1. alpha-quartz SiO2 in P3221, Nb on Si's site, in its lowest form at each charge: HSE06 hybrid DFT (remark: the supercell may bias an open shell's anisotropy; not checked against measurements) slope of defect formation energy vs. (001) biaxial tensile strain, charge state -1, Fermi level at VBM -81 meV/%, strain derivative of the defect formation energy for uniaxial stress along [100] (tensile strain positive), charge state -1, E_F at the VBM, minimum over defect orientations -54 meV/%, max ∂E_form/∂ε for [100] uniaxial stress, tension positive, maximum taken over orientations, charge state q = -1, ε_F = VBM -9 meV/%
2. copper in No. 225, F–F solute pair (both atoms on Cu lattice sites), 108-site supercell, 5.12 Å apart, on lattice sites 4.37 Å apart, sharing no host neighbours: r2SCAN meta-GGA change in total relaxation volume on association of the two defects 0.1 Å3, maximum displacement d_max of the host atoms 0.07 Å, QTAIM atomic charge q(F) -0.75 e, shortest F-Cu interatomic distance, lower of 2 distinct values 2.23 Å, minimum F–Cu separation (largest of its 2 different values) 2.28 Å, F displacement from the ideal lattice site (smaller of 2 distinct values) 0.38 Å
3. an N vacancy near the interface of Si3N4 on the polar faces of Al0.25Ga0.75N, 0.8 Å into the Al0.25Ga0.75N from interface 2, the N face, (000-1), of Al0.25Ga0.75N against Si3N4, at a site bonded to 3 Ga + 1 Si: r2SCAN meta-GGA (remark: one site in one model; one charge is only metastable; the same calculation in HSE06 missed its lab check) E_t − E_v (+2/+1), Al0.25Ga0.75N -0.14 eV, E_t − E_v (-1/-2), Al0.25Ga0.75N 3.58 eV
4. H-transfer step from adsorbed CHCHC(O)CHCCHC to the Ru(0001) surface, CHCHC(O)CHCCHC* → CCHC(O)CHCCHC* + H*: rev-vdW-DF2 (remark: this method missed its lab check) activation energy (E_a) relative to the adsorbed reactant state 0.26 eV
5. amorphous Si3N4 with 4.3 NH2 and 4.3 NH per nm², reaction Co(CO)3(NO) → Co(CO)2(NO)* + CO, 1.16 nm² cell: rev-vdW-DF2//r2SCAN+rVV10 (remark: not checked against measurements; its edge-sharing tetrahedra may be unusually reactive; one patch of a glass that a learned potential made; the slab has a lower form) E(adsorbed products) − E(separated reactants) 0.14 eV, ΔE_rxn (separated reactants → separated products) 0.33 eV, product desorption energy 0.19 eV
6. α-In2Se3-type Ga2S3 monolayer, at +4% biaxial strain, in a form with sixfold metals and the middle anion moved along a lattice vector, on the polar form's lattice: r2SCAN meta-GGA (remark: not checked against measurements) relative energy with respect to the polar structure -13.82 meV per 5-atom cell
7. gaseous TaClBr4, name: tetrabromochlorotantalum: ωB97M-V//ωB97X-D3(BJ) (remark: not checked against measurements) VIE 10.23 eV, adiabatic IP (cation undergoes rearrangement) 9.36 eV, VEA 2.67 eV, adiabatic electron affinity EA_ad 2.96 eV, VDE of the anion 3.17 eV
8. GeAsSe in Pnna, interstitial Cu: r2SCAN+rVV10 with HSE06 band edges (remark: a lower state may be missing; a further charge may be stable) most positive thermodynamically stable charge state 1 e, lower end of the stable charge-state range -1 e
9. carbon–iron neutral-atom pair in isolation, lowest-energy electronic state found: scalar-relativistic r2SCAN energy of the second-lowest electron configuration found relative to the lowest at r = 0.8 Å 0.28 eV, energy of the second-lowest electron configuration found relative to the lowest at r = 0.9 Å 0.28 eV, energy of the second-lowest electron configuration found relative to the lowest at r = 1 Å 0.69 eV, energy of the second-lowest electron configuration found relative to the lowest at r = 1.2 Å 0.71 eV, energy of the second-lowest electron configuration found relative to the lowest at r = 1.3 Å 0.24 eV, energy of the second-lowest electron configuration found relative to the lowest at r = 1.4 Å 0.84 eV
10. gas-phase reaction Fe(acnac)2 → Fe(acnac) + acnac, acnac: 4-methylamino-3-penten-2-onato: r2SCAN-D4//PBE0-D3(BJ) (remark: not checked against measurements; a ground state's spin is unsure) ΔH_diss(298 K) of the bond 461.8 kJ mol⁻¹
11. gas-phase dissociative ionization e⁻ + GeH3(NMe2) → GeH2(NMe2)⁺ + H + 2 e⁻: ωB97M-V//ωB97X-D3(BJ) (remark: not checked against measurements) 0 K thermochemical limit for the reaction 9.78 eV
12. AlH(N(CH3)2)/RuAl(100) (Al-terminated): rev-vdW-DF2 Al–H bond length in the adsorbate 1.75 Å
13. Ga2O3 in the amorphous phase, Ga atom (bonded to 5 O; 3.46 Å from the defect) at interstitial H (charge -1; as H on metal; nearest metals Ga at 1.5 Å, Ga at 2.3 Å, Ga at 3.0 Å, Ga at 3.4 Å and Ga at 3.5 Å): LAK on r2SCAN geometries (remark: such values missed their lab check; a learned potential made the glass; usually not the lowest form at this charge; includes a lasting rearrangement of the glass) ⁷¹Ga QCC (C_Q) 13.0 MHz
14. HfF4(100) slab, reaction Hf* + 4 F* + HI(g) → Hf vacancy + HfF3I(g) + HF(g) at a top Hf atom (originally bonded to 6 F), 1.52 nm² supercell: r2SCAN+rVV10 (remark: this method missed its lab check on which materials etch) overall reaction energy per atom removed 3.96 eV
15. Nd-substituted m-phase Hf0.5Zr0.5O2 (P21/c) with a Nd cation fraction of 18.8% and a compensating O-vacancy fraction of 4.69%, σ = 0, single SQS configuration, Hf13Zr13Nd6O61: HSE06 hybrid DFT (remark: not checked against measurements; a more distorted form of the stress-free monoclinic phase is lower) ε_∞ (mean) 4.26
16. gas-phase reaction Ir(allyl)(chd) + NH3 → Ir(NH2)(chd) + propene, chd: 1,3-cyclohexadiene: transition-state theory on PBE0-D3(BJ) (remark: not checked against measurements; the barrier from the reactants' complex may be much higher) decadic logarithm of the rate per molecule (s⁻¹) at T = 200 °C with 100 Pa of the co-reactant -4.0, decadic logarithm of the rate per molecule (s⁻¹) at T = 300 °C with 100 Pa of the co-reactant -2.9, decadic logarithm of the rate per molecule (s⁻¹) at T = 400 °C with 100 Pa of the co-reactant -2.2